First-principles data

formula  symmetry  method  remark  energy relative to the composition-weighted average of NaLuSe2 and NaLuS2 in their R-3m forms [meV per atom]
Na4Lu4Se5S3  Cm  N12  doubtful: it includes the strain energy of another functional's geometry  10.48